DFT results

Formula & Symmetry & Theory & Remark & Harmonic mean of the directional hole effective masses [m₀] \\
\hline
Hf$_{2}$GeSiO$_{8}$ & I$\bar{4}$ & AM05 & doubtful & 1.429 \\